{"compound": "Mg-doped 180° (100) domain wall (Mg on the Hf site) in the polar orthorhombic Pca2_1 phase of Hf0.5Zr0.5O2", "system": "tetragonal component reversed, polar layers kept in register, c-axis alternation of cation planes, charge -2, site (0, 0, 0) in fractional coordinates of the non-polar parent cell, 51 Å² of wall for each defect", "method": "LDA on r2SCAN+rVV10 geometries", "remark": "not checked against measurements; the wall slides freely from some places; uncorrected for its images' field, which can attract the wall", "energy of attraction between the defect and the domain wall (negative if they repel) [eV]": 0.293}
{"compound": "indium substituting for zinc at the 180-degree domain wall on (21-30) in wurtzite ZnO", "system": "IDB*-type boundary kinked every 2½ cells, advancing by displacement of its kinks, defect in the +1 charge state, 89 Å² of wall per defect", "method": "r2SCAN+rVV10", "remark": "not checked against measurements; uncorrected for its images' field, which can attract the wall", "energy of attraction between the defect and the domain wall (negative if they repel) [eV]": 0.034, "absolute value of the defect energy difference between the two domains [eV]": 0.000}
{"compound": "Zr-doped 180° (110) domain wall (Zr on the Hf site) in the polar orthorhombic Pca2_1 phase of HfO2", "system": "reversed tetragonal distortion with in-register polar layers, q = 0, site (0, 0, 0) of the nonpolar parent cell, 73 Å² of wall per defect", "method": "r2SCAN+rVV10", "remark": "not checked against measurements", "energy of attraction between the defect and the domain wall (negative if they repel) [eV]": 0.001, "absolute value of the defect energy difference between the two domains [eV]": 0.001}
{"compound": "F on the O site at the 180° ferroelectric domain wall on the (100) plane in tetragonal BaTiO3", "system": "coherently strained on SrTiO3, defect in the +1 charge state at (0.5, 0.5, 0) of the non-polar reference cell, areal defect density on the wall 1/65 Å⁻²", "method": "LDA on r2SCAN+rVV10 geometries", "remark": "not checked against measurements; the defect partly reverses its neighbours; uncorrected for its images' field, which can attract the wall", "energy of attraction between the defect and the domain wall (negative if they repel) [eV]": 0.034, "absolute value of the defect energy difference between the two domains [eV]": 0.000}
{"compound": "erbium substituting for aluminum at the 180-degree domain wall on (11-20) in wurtzite AlN", "system": "defect in the 0 charge state, armchair inversion domain wall, 1 defect/107 Å² of wall", "method": "r2SCAN on r2SCAN+rVV10 geometries", "remark": "not checked against measurements", "energy of attraction between the defect and the domain wall (negative if they repel) [eV]": 0.032, "absolute value of the defect energy difference between the two domains [eV]": 0.000}
{"compound": "Zr in place of Al at the 180° domain wall on (21-30) in wurtzite AlN", "system": "an IDB* with a kink every 2½ cells, whose step moves those kinks, charge +1, one defect per 123 Å² of wall", "method": "LDA on r2SCAN+rVV10 geometries", "remark": "not checked against measurements; uncorrected for its images' field, which can attract the wall", "energy of attraction between the defect and the domain wall (negative if they repel) [eV]": 0.094, "absolute value of the defect energy difference between the two domains [eV]": 0.000}